Ru(acac)3 in the solid state, disordered molecular crystal modeled as ordered, space group P21/c, 4 formula units in the primitive cell by r2SCAN-D4//rev-vdW-DF2 (remark: the same calculation in rev-vdW-DF2 missed its lab check on differences between like compounds; melting and decomposition are ignored; this method overstates metal-organics' vapor pressures, on average over tenfold; the crystal's vibrations may need more k-points) → common logarithm of the equilibrium vapor pressure in Pa at 25 °C -4.2, common logarithm of the equilibrium vapor pressure in Pa at 100 °C 0.5, common logarithm of the equilibrium vapor pressure in Pa at 150 °C 2.6, common logarithm of the equilibrium vapor pressure in Pa at 200 °C 4.3, sublimation point at 1 Torr 410 K
polar orthorhombic (Pca21) Hf0.5Zr0.5O2 with Sr on 3.12% of the cation sites and compensating vacancies on 1.56% of the O sites, (001) film at +1% biaxial strain, one quasi-random Zr16Hf15SrO63 cell, single domain, axis 1 the long one and 3 along the polarization as counted from fluorite by r²SCAN (remark: not checked against measurements) → elastic stiffness coefficient c44 (Voigt notation) 84 GPa, elastic stiffness coefficient c55 (Voigt notation) 71 GPa, elastic stiffness coefficient c66 (Voigt notation) 104 GPa
amorphous Ga2O3, O atom (bonded to 4 Ga; 3.31 Å from the defect) at interstitial H (charge -1; as H on metal; nearest metals Ga at 1.6 Å, Ga at 2.8 Å, Ga at 2.9 Å, Ga at 3.0 Å and Ga at 3.2 Å) by HSE06 on r2SCAN geometries (remark: such values missed their lab check; a learned potential made the glass; usually not the lowest form at this charge) → oxygen-17 quadrupolar coupling C_Q 2.88 MHz
gas-phase dissociative electron attachment e⁻ + SnCl3(OMe) → SnCl2(OMe)⁻ + Cl by PBE0-D3(BJ)//ωB97X-D3(BJ) (remark: not checked against measurements) → thermodynamic threshold energy at 0 K -0.19 eV
monoclinic P21/c Hf0.5Zr0.5O2 with 6.25% cation-site Cd doping and 3.12% of O sites vacant for charge compensation, σ = 0, single SQS configuration, Hf15Zr15Cd2O62 by r²SCAN → mean static dielectric constant at fixed strain 18.5, lowest principal low-frequency permittivity at constant strain, electronic plus ionic 15.6, median principal value of the static relative permittivity tensor, constant strain 19.5, ε_max^S (static, largest principal value) 20.4
zinc-blende SiGe (space group F-43m), interstitial Fe, an ordered alloy, charge 0, spin 1, about Td symmetry, nucleus: Fe with 4 Si at 2.41 to 2.42 Å and 6 Ge at 2.80 to 2.81 Å, part of the defect and with the most spin by HSE06 (remark: transition-metal guests' couplings missed their lab check; the orbital term is left out, and may be large) → ⁵⁷Fe principal HFCC (least of the three by magnitude) -21.3 MHz, ⁵⁷Fe principal HFCC (middle of the three by magnitude) -21.3 MHz, principal ⁵⁷Fe hyperfine coupling constant of largest magnitude -21.3 MHz, ⁵⁷Fe Fermi contact hyperfine term due to core spin polarization -37.8 MHz
CuSe (space group Cmcm), r2SCAN structure, axes a < b < c by r²SCAN → Sharvin conductance per unit area through the (111) plane 0.377 ×10¹⁵ S/m²
wurtzite AlN (space group No. 186), Cl_N, charge -1, spin 1/2, about Cs symmetry, nucleus: Al with 3 N at 1.88 to 1.97 Å and 1 Cl at 2.36 Å, 2.94 Å from the atom with the most spin, mean of 2 alike by DD-PBE0 on HSE06 geometries (remark: the isotropic part lacks core polarization) → a_iso(²⁷Al) 218 MHz, ²⁷Al anisotropic hyperfine constant b (A∥ = a + 2b) 16.9 MHz